amorphous In-Ga-Zn oxide (In:Ga:Zn = 2:3:1), In atom (bonded to 4 O; to 5 O without the defect; 3.79 Å from the defect) at an O vacancy holding one H (charge +1; as H on metal; the missing O was bonded to 1 In, 1 Ga and 2 Zn; nearest metals Zn at 1.9 Å, Zn at 2.0 Å, Ga at 2.1 Å, In at 2.4 Å and In at 3.3 Å); LAK on r²SCAN geometries (remark: such values missed their lab check, which had only other elements; a learned potential made the glass); ¹¹⁵In C_Q: 586 MHz
amorphous 2:1:3 indium-gallium-zinc oxide, O atom (bonded to 1 In, 1 Ga and 1 Zn; 3.95 Å from the defect) at an O vacancy holding one H (charge -1; as H on metal; the missing O was bonded to 2 In and 2 Zn; nearest metals In at 2.2 Å, In at 2.3 Å, Zn at 2.4 Å, Ga at 2.9 Å and Zn at 3.0 Å); r²SCAN (remark: not checked against measurements; a learned potential made the glass; it may ionize in a larger cell; metals trap two of the electrons, and in HSE06 such forms are almost never as stable as charge +1; without the cell's charged background, about 0.2 eV higher per unit of positive charge; with the core hole its sign may differ); initial-state ΔBE(O 1s) vs. the O mean in the defect-free film: 0.07 eV; O 1s binding energy shift without final-state effects, relative to the same atom in the absence of the defect: 0.02 eV
the reaction MoF5(g) + 27/4 SiH2I2(g) → MoSi2(s) + 1/4 SiF4(g) + 4 SiFI3(g) + 1/2 SiHI3(g) + 13/2 H2(g); ωB97M(2) with measured sublimation enthalpies and rev-vdW-DF2's formation energy of the solid (remark: the same calculation in ωB97M-V missed its lab check); ΔrH(298 K): -8.30 eV
β-Si3N4(0001) functionalized with NH2 at 6.0/nm² and NH at 6.0/nm², gain peak (mostly the N-H stretch of weakly hydrogen-bonded NH bonded to two Si) in the infrared difference spectrum (after less before, reacting groups only, field normal to the surface, 20 cm-1 line width) of the step N-HfCl3* + N2H4 → N-HfCl2(NHNH2)* + HCl (earlier: HfCl4 binds at N-H and loses Cl as HCl), 1.5 nm² cell; r²SCAN+rVV10 (remark: such values missed their lab check in r2SCAN+rVV10; the product may have lower forms); harmonic frequency: 3423 cm⁻¹
AlEt3 adsorbed on bare GaN(10-10), coverage 1.01 per nm², reacted: split into AlC2H5 (on Ga and N) and 2 × C2H5 (on Ga), 2 Al-C bonds opened; HSE06-D3//r²SCAN+rVV10 (remark: not checked against measurements; counts from the monomer, though the vapour can be largely dimers; other products may be lower); adsorption energy with surface reaction, referenced to the gas-phase molecule (exothermic negative): -4.04 eV
clean amorphous HfO2 after addition of HCl at 7.5 nm⁻², recoil ejection of H2O from the surface, kick along the outward normal to the group H2O as a whole, which has no covalent bonds to the surface and whose O lies 0.14 Å below the highest atom, 1.19 nm² cell at 0 K, one trajectory after a recoil of 0.671 eV; r²SCAN molecular dynamics (remark: may be off, as the trajectory didn't conserve energy well; a learned potential made the glass); restoring force on H2O at 20.8 fs: 0.40 eV/Å; restoring force on H2O at 43.3 fs: 0.29 eV/Å; restoring force on H2O at 71.8 fs: 0.17 eV/Å; restoring force on H2O at 104.8 fs: 0.04 eV/Å
the gas-phase oxidative addition Rh(C2H4)2(acac) + N2H4 → Rh(C2H4)2(acac)(NH2)2, acac: acetylacetonate; ωB97M-V//ωB97X-D3(BJ) (remark: this method missed its lab check on activation energies; spin-contaminated); enthalpy barrier at 298 K with respect to the free reactants on the singlet potential energy surface: 208.5 kJ/mol
one Mn atom on free-standing pristine monolayer h-BN, at 2% biaxial tension; r²SCAN+rVV10 (remark: not checked against measurements); out-of-plane migration barrier through the layer from the landing site: 5.59 eV
indium monophosphide, pair made of substitutional magnesium on the indium site and a phosphorus vacancy defect (MgIn–VP), charge +1, spin 1/2, about C3v symmetry, nucleus: P with 4 In at 2.52 to 2.59 Å, 2.52 Å from the atom with the most spin, mean of 6 alike; r²SCAN on HSE06 geometries (remark: this charge is never the stable one); Voronoi spin population of the atom: 0.019 electrons
reaction Zr(CH3CH(CH2)CH3)CpCl2* + H* → ZrCpCl2* + CH3CH(CH3)CH3* on Al-terminated D023-ZrAl3(110); rev-vdW-DF2 (remark: this method missed its lab check); activation energy relative to the separately adsorbed reactants: 0.66 eV
a free-standing (101) film of 4 cation layers cut from anatase (I41/amd) TiO2, 2×1 cell, with 1 × (3 O replaced by 2 N) on each face per 39 Å² cell; r²SCAN+rVV10 (remark: the same calculation in HSE06 missed its lab check; the k-mesh can miss a band edge); ionization energy (IE) from the bulk VBM to the mean vacuum level of the two faces: 6.78 eV
reactant complex of the gas-phase ligand exchange MoH2(EtCp)2 + AlCl3 → MoH(EtCp)2Cl + AlHCl2, singlet; ωB97X-D3(BJ); entropy minus the summed entropies of the isolated reactants, all at 1 bar and 298 K: -187.4 J/(mol K); Mo–Al distance for the extra bond between the two reactants: 2.73 angstrom; order of the additional molybdenum-aluminum bond between the two reacting species from Mayer analysis: 0.48; H–Al distance for the extra bond between the two reactants: 2.08 angstrom; order of the additional hydrogen-aluminum bond between the two reacting species from Mayer analysis: 0.14; Hirshfeld group charge Q of the atoms originating from the first reactant: 0.52 e
BaSnO3 (Pm-3m), cleavage on the (110) plane, cubic perovskite structure, with a stepped cut in a cell of 5.84 × 8.27 Å; HSE06 on r²SCAN geometries (remark: not checked against measurements; may depend on the slab's thickness); relaxed cleavage energy (sum over both faces, most stable structure found in r2SCAN): 2.58 J/m2
Y-doped polar orthorhombic HfO2 (Pca2₁) with Y on 12.5% of cation sites and charge-compensating vacancies on 3.12% of O sites, (111) film at 0% biaxial strain, one quasi-random Hf28Y4O62 cell, lowest unconstrained path found for polarization reversal in 32 formula units; r²SCAN (remark: not checked against measurements); switching barrier Eb: 37.2 meV per formula unit
monoclinic zirconium(IV) oxide, pair made of substitutional chlorine on the oxygen site and a fluorine interstitial defect (Cl_{O}–F_{i}), charge +1, spin 1/2, on the O site with 3 Zr at a mean 2.09 Å, about C1 symmetry, nucleus: O with 3 Zr at 2.05 to 2.16 Å, 4.6 Å from the atom with the most spin; HSE (remark: this charge is never the stable one); ¹⁷O Fermi contact term: -6.64 MHz; anisotropic part b of the ¹⁷O hyperfine interaction (A∥ = a_iso + 2b): -6.20 MHz; ¹⁷O quadrupole coupling constant: -1.00 MHz; EFG asymmetry parameter η: 0.63; Voronoi spin population of the atom: 0.037 electrons; PAW-sphere s spin population of the atom: 0.001 electrons
an O vacancy with added N near the interface of Al2O3 on cation-terminated In0.5Ga0.5As(001), 0.1 Å into the In0.5Ga0.5As from interface 1, the upper cation-terminated (001) face of In0.5Ga0.5As against Al2O3; HSE (remark: one site in one model; this method missed its lab check); isotropic hyperfine coupling constant A_iso of the 14N nucleus with the most spin density, charge state 0: 27.9 MHz
adsorbate-free Mo(110), band of the rock of CH3 bonded to N (the 2nd highest in wavenumber of 4 such; one mode per cell) at the reacting site before the step NMe2* + H* → HNMe2 (earlier: HNMe2 dissociates at a bond to H), 1.1 nm² cell; GGA-PBEsol (remark: not checked against measurements); integrated IR absorption intensity per cell, polarised along the surface normal: 0.0 km/mol
adsorbate-free W(110), Si atom (in SiH; bonded to H, and to 3 W of the surface) of the adsorbed product of the step SiH3(NiPr2) → SiH3* + NiPr2*, coverage 0.88 per nm²; r²SCAN ΔSCF on r²SCAN+rVV10 geometries (remark: not checked against measurements; the product may have lower forms); Si 2p3/2 CLS (reference: Si bonded to 3 H and N in SiH3(NiPr2) gas, WF of the adsorbate-free surface added): -1.77 eV; initial-state part of the Si 2p3/2 shift (relative to Si bonded to 3 H and N in gaseous SiH3(NiPr2), after adding the adsorbate-free surface's work function): 1.58 eV; final-state (screening) part of the Si 2p3/2 shift (relative to Si bonded to 3 H and N in gaseous SiH3(NiPr2), after adding the adsorbate-free surface's work function): -3.35 eV
zirconium disilicide (Cmcm), (101) surface plane, C49 structure, axes c < a < b, 13.0 Å slab, relaxed in the 1×1 cell, a cut that shares one atomic plane's atoms between the two sides, with Si outermost on one side and Zr and Si on the other, on the side cut with Zr and Si outermost, for the Zr atom 0.32 Å below the outermost atom; r²SCAN (remark: may depend on the slab's thickness); out-of-plane displacement Δz from the bulk site (positive outward): -0.14 angstrom; magnitude of the lateral shift from the unrelaxed bulk position: 0.04 angstrom; Bader effective charge Q: 1.39 e; minimum Zr-Si distance: 2.616 angstrom
α-cristobalite SiO2(101) with 4.9 single silanols per nm², band of the antisymmetric C-H stretch of CH3 bonded to Si (6 modes per cell) at the reacting site before the step O-SiMe3* + Si2Cl6 → O-Si(SiCl3)Cl2* + SiMe3Cl (earlier: SiMe3(NMe2) binds at O-H and loses NMe2 as HNMe2; SiCl3 = trichlorosilyl), 1.6 nm² cell; GGA-PBEsol (remark: not checked against measurements; rough, from few k-points); sum of the two in-plane components of the infrared intensity per cell: 15 km/mol
SiOₓ (amorphous, x = 1.5, cell formula Si44O66), reaction Si-O + NH3 → Si-NH2 + H-O of one molecule with one Si-O bond, at one 1.64 Å bond picked for a low transition state, with the attacked Si bonded to 3 O and 1 Si, and the leaving O to 2 Si at an angle of 141° to the bond; r²SCAN on r²SCAN+rVV10 geometries (remark: not checked against measurements; the glass is a bond-switching model); insertion energy of the intact molecule from the gas phase to a site beside the bond in the empty glass: -0.25 eV
H2O2/NH3-mediated oxidation of the Ge-Ge bond of Ge(OH)3-GeH3 (cluster model for Ge) in water, 3 further explicit waters, etchant at 1 mol/L, its parts already together, multistep oxidation; r²SCAN-D4/SMD//B3LYP-D4 (remark: this method missed its lab check; the change with temperature is unreliable; ωB97M-V's barriers for Ge and SiGe are far above those from measured etch rates); log10 of the reaction rate per bond in 1/s from the Eyring equation at 80 °C with the preassociated etchant complex at 1 M: 4.2
Hf(NMe2)4 adsorbed on bare tetragonal SrTiO3(001), TiO2-ended, coverage 0.83 per nm², reacted: split into HfC6H18N3 (on O and Ti) and C2H6N (on Ti), 1 Hf-N bond opened; ωB97M-V//r²SCAN+rVV10 (remark: not checked against measurements; the real surface's reconstruction is left out; other products may be lower); adsorption energy with surface reaction, referenced to the gas-phase molecule (exothermic negative): -5.82 eV
H2* → 2 H* on Al-terminated Al3Ti(110) at 8.6 I nm⁻² precoverage, 1.4 nm² cell; rev-vdW-DF2 (remark: this method missed its lab check on clean surfaces' barriers; the layer has a lower arrangement that the search missed; the surface itself rearranges; counts from the reactant's rearranged layer; the top may be too high, as its layer is in a higher form than the reactant's; the search may have missed a lower arrangement of the layer; may include a further rebuilding of the surface; a lower path may have been missed; DFT didn't follow the whole path); apparent activation energy relative to the gas-phase reactant: 1.34 eV